First-principles data

r²SCAN gives dicobalt silicide (Fm-3m, cubic) (magnetic moments reversed on every other (001) plane) (remark: doubtful) an electronic density of states near the Fermi level (within about 0.4 eV) of 1.156 states/eV per atom.
LDA predicts that NbSSe (P3m1, trigonal) (remark: doubtful) has an electronic density of states near the Fermi level (within about 0.4 eV) of 0.703 states/eV per atom.
GGA-PBE gives GePd2SiTi2 (Pmn2_1, orthorhombic) (in the Ti2Ni2GeSi lattice) (remark: doubtful: the average over energy may be far from the value at the Fermi level itself, and can even change the other way) an electronic density of states near the Fermi level (within about 0.4 eV) of 0.384 states/eV per atom.
vdW-DF-cx gives Co7Ge3Si3Ti4 (R3m, rhombohedral) (at 2 GPa) an electronic density of states near the Fermi level (within about 0.4 eV) of 0.723 states/eV per atom.
PBE+D3(BJ) predicts that NbS7SeW3 (P3m1, trigonal) has an electronic density of states near the Fermi level (within about 0.4 eV) of 0.189 states/eV per atom.
GGA-PBEsol predicts that La3TiAl2O9 (Cmmm) has an electronic density of states near the Fermi level (within about 0.4 eV) of 0.258 states/eV per atom, a spin polarization near the Fermi level of 32.04 % and a max. atomic spin moment ms of 0.615 Bohr magnetons.
GGA-PBE predicts that Cr2MoO9 (Cmmm, orthorhombic) (at 5 GPa) (remark: doubtful) has an electronic density of states near the Fermi level (within about 0.4 eV) of 0.344 states/eV per atom.
PBE+D3(BJ) gives PbSe4Zr (P-3m1, trigonal) an electronic density of states near the Fermi level (within about 0.4 eV) of 0.408 states/eV per atom.
TPSS gives C4Nb3Ta2Ti3 (P3m1, trigonal) an electronic density of states near the Fermi level (within about 0.4 eV) of 0.692 states/eV per atom.
PBE+D3(BJ) predicts that S2Se2TaW (P3m1, trigonal) (ε_biax = +1.5% in the (0001) plane) has an electronic density of states near the Fermi level (within about 0.4 eV) of 0.342 states/eV per atom, an E_strain of 6.353 meV per atom and a ⟨σ∥⟩ (tension positive) of 3.561 GPa.
r²SCAN gives W3CrN4 (C2/m) (at 10 GPa) an electronic density of states near the Fermi level (within about 0.4 eV) of 0.359 states/eV per atom and a max. atomic spin moment ms of 2.050 Bohr magnetons.
LDA predicts that ZrTiSn2S8 (P2/m) (-0.8% biaxial strain in the (001) plane) has an electronic density of states near the Fermi level (within about 0.4 eV) of 0.192 states/eV per atom.